Simulation summary

the RPA on the bulk modulus (on r2SCAN's orbitals) predicts that Zr2TaTc2C3 (I4/mmm) has a B0 (RPA) of 269 GPa.
the RPA on the bulk modulus (on r2SCAN's orbitals) gives B6O (hexaboron monoxide) (Cmcm) a B0 (RPA) of 232 GPa. Experiment gives B6O (R-3m) a bulk modulus of 228 GPa.